Calculated properties

Crystal & Space group & Case & Functional & Remark & Result \\
\hline
Ta$_{3}$W$_{4}$Mo & P4/mmm & (110) surface, 4.5 Å film & DFT-PBEsol & - & work function 4.7 eV \\
Sr$_{4}$Zn$_{4}$BiAs$_{3}$F$_{4}$ & I4mm & - & DFT-PBEsol & doubtful & hole mass (harmonic mean over directions) 0.285 m_e \\